| Crystal | Case | Theory | Remark | Result |
|---|---|---|---|---|
| hydroxylated α-Al₂O₃(0001) (15.3 bridging OH/nm²) | band of the bend of OH bonded to two Al (the highest in wavenumber of 3 such; 4 modes per cell) at the reacting site after the step O-H* + MoF6 → O-MoF5* + HF, 1.4 nm² cell | GGA-PBEsol | not checked against measurements; the product may have lower forms; rough, from few k-points | IR intensity per cell summed over both in-plane directions 660 km/mol |
| a-SiO₂ (4.1 OH/nm²) | band of the rock of CH3 bonded to Si (mixed with the symmetric Si-O stretch of O bonded to two Si; the 2nd highest in wavenumber of 3 such; 2 modes per cell) at the reacting site after the step O-H* + O-SiMe2(NMe2)* → (O)2SiMe2* + HNMe2 (earlier: SiMe2(NMe2)2 binds at O-H and loses NMe2 as HNMe2), 1.5 nm² cell | GGA-PBEsol | not checked against measurements; one small patch, and a learned potential made the glass; the product may have lower forms; rough, from few k-points | IR intensity per cell summed over both in-plane directions 110 km/mol |
| NH₂/H-terminated Si(100)-(2×1) (one of each per dimer, all NH₂ on the same side of the dimer row) | band of the symmetric N-H stretch of NH2 bonded to Si (the higher in wavenumber of 2 such; one mode per cell) at the reacting site after the step N-H* + MoO2Cl2 → N-MoO2Cl* + HCl, 1.2 nm² cell | r2SCAN+rVV10 | not checked against measurements; this method's intensities are noisy on Si and Ge, and weak ones by twofold or more; the product may have lower forms | IR intensity per cell with the field normal to the surface 2.9 km/mol |
| amorphous Si₃N₄ at surface coverages of 4.3 nm⁻² for NH₂ and 4.3 nm⁻² for NH | band of the bend of NH bonded to two Si (the highest in wavenumber of 3 such; one mode per cell), 1.2 nm² cell | rev-vdW-DF2 | not checked against measurements; one small patch, and a learned potential made the glass | IR intensity per cell with the field normal to the surface 1.6 km/mol |
| OH/H-terminated Ge(100)-(2×1) (one of each per dimer, all OH on the same side of the dimer row) | band of the Ge-O stretch of OH bonded to Ge (2 modes per cell) at the reacting site after the step O-H* + SiMe3(NMe2) → O-SiMe3* + HNMe2, 1.3 nm² cell | GGA-PBEsol | not checked against measurements; the product may have lower forms | IR intensity per cell with the field normal to the surface 30 km/mol |
| hydroxyl-terminated monoclinic HfO₂(-111) with 2.3 terminal and 2.3 bridged OH per nm² | band of the bend of CH bonded to two C (mixed with the C-C stretch of CH bonded to two C; the 5th highest in wavenumber of 9 such; one mode per cell) at the reacting site after the step OH* + aniline → NHPh* + H2O, 1.3 nm² cell | rev-vdW-DF2 | not checked against measurements; the product may have lower forms | IR intensity per cell with the field normal to the surface 0.0 km/mol |
| GaN(0001), with OH on three in four of the top Ga atoms and H2O on the rest | band of the torsion of OH2 bonded to Ga (mixed with the bend of OH bonded to Ga; the highest in wavenumber of 3 such; one mode per cell), 1.0 nm² cell | GGA-PBEsol | not checked against measurements; the slab has an unscreened polarization field | IR intensity per cell with the field normal to the surface 0.0 km/mol |
| (NH₂ + H)/AlN(10-10) at full coverage (one NH₂ atop each surface Al, one H atop each surface N) | band of the less bonded N-H stretch of hydrogen-bonded NH2 bonded to Al (one mode per cell) at the reacting site after the step N-H* + SiMe3(NMe2) → N-SiMe3* + HNMe2, 0.9 nm² cell | GGA-PBEsol | not checked against measurements; the product may have lower forms; rough, from few k-points | IR intensity per cell summed over both in-plane directions 120 km/mol |